We ran DFT-r2SCAN on HgZn3TeSe3 in Cm and found that its atomic volume is 26 Å^3/atom.
When Si2CGe in I-42d is calculated with SevenNet-0 (machine-learned potential), the atomic volume is 15 Å^3/atom.